Calculated properties

Li2ZrF6 (P-31m), (10-10) surface, 12.9 Å film / PET-MAD-S 1.6+D3(BJ) (machine-learned potential) / E_surf 0.50 J m-2
fcc aluminium, (001)-oriented surface, 22.2 Å thick film / LDA / E_surf 1.12 J m-2; vs experimental value: Al (Fm-3m): mean surface energy = 1.08 J/m² (solid at melting point)
hcp La (P63/mmc), (0001) surface, 11.9 Å film / r2SCAN / E_surf 0.74 J m-2
monoclinic gallia, (100)-oriented surface, 18.2 Å thick film / PBE+D3(BJ) (remark: doubtful: it includes the strain energy of another functional's geometry) / E_surf 0.77 J m-2